rSCAN gives Al incorporated on the Pt sublattice (Al_{Pt}) in 1T-platinum(IV) selenide (P-3m1) (1/9 substitution) (remark: doubtful: it includes the strain energy of another functional's geometry) a substitution energy E_sub of -1.11 eV.
DFT (PBEsol) gives N incorporated on the O sublattice (N_{O}) (site 1 of 3) in huntite-type Al3B4O12Tm (1/24 substitution) (remark: doubtful) a substitution energy E_sub of 4.91 eV.
hybrid DFT (HSE06) gives vanadium incorporated on the Mo sublattice in MoNi5 (P-62m) (1/6 substitution) a substitution energy E_sub of -0.64 eV.
r2SCAN+SOC predicts that Lu incorporated on the Ca sublattice (Lu_{Ca}) in B2CaCo3 (P6/mmm) (1/6 substitution) has a substitution energy E_sub of -1.07 eV.
BEEF-vdW predicts that Bi incorporated on the Sn sublattice (Bi_{Sn}) (4-fold site) in Ca2Rh4SbSn3 (C222) (1/9 substitution) (remark: doubtful: it includes the strain energy of another functional's geometry) has a substitution energy E_sub of 0.80 eV.
DFT-LDA gives Li incorporated on the Pd sublattice (Li_{Pd}) in PdTl2 (I4/mcm) (1/8 substitution) (remark: doubtful: it includes the strain energy of another functional's geometry) a substitution energy E_sub of -0.19 eV.
DFT (PBEsol) predicts that Sn incorporated on the In sublattice (Sn_{In}) in In2MgSr8 (Immm) (1/6 substitution) has a substitution energy E_sub of -0.65 eV.
N12 predicts that Ag incorporated on the Au sublattice (Ag_{Au}) (5-fold site) in AlAu3Sr2Zn4 (C222) (1/9 substitution) (remark: doubtful: it includes the strain energy of another functional's geometry) has a substitution energy E_sub of 0.80 eV.
DFT (r2SCAN) predicts that Al substituting for Ga (8-fold site) in Ti4VGa3 (I4/mmm) (1 in 12) has a substitution energy E_sub of 0.19 eV.
hybrid DFT (HSE06) gives P incorporated on the S sublattice (P_{S}) in AgCuGeHgS4 (I-4) (1/16 substitution) (remark: doubtful: it includes the strain energy of another functional's geometry) a substitution energy E_sub of 1.51 eV.
BEEF-vdW predicts that Si incorporated on the As sublattice (Si_{As}) (site 5 of 6) in As6BGa5 (P1) (1/24 substitution) (remark: doubtful: it includes the strain energy of another functional's geometry) has a substitution energy E_sub of 0.71 eV.
r2SCAN+rVV10 predicts that Co incorporated on the Ir sublattice (Co_{Ir}) (5-fold site) in GeIr2LaSn (Cmme) (1/12 substitution) has a substitution energy E_sub of 0.96 eV.